Calculations on cubic calcium difluoride (under an applied pressure of 4 GPa) with DFT-PBEsol yield an electron effective mass of 0.55 m0.
Calculations on ordered Mg0.5Zn0.5O in No. 123 (+4.5% shear, axes [001] and [100]) with rigid-ion Morse (force field) yield an E_strained − E_unstrained of 6.690 meV/atom and a shear stress component of 5.131 GPa.
With DFT-PBEsol, we obtain for Hf2CP in R-3m a ρ of 11.26 g/cm^3, a mean distance to the closest neighbouring atom of 2.393 angstrom, a lattice constant a of 3.406 angstrom, a cell length c of 17.61 angstrom and a mean bond length between the P site and its 6 nearest neighbours of 2.595 angstrom.
With SevenNet-0 (machine-learned potential), we obtain for W3Ag in Cmmm a V/N of 16.1 Å^3/atom.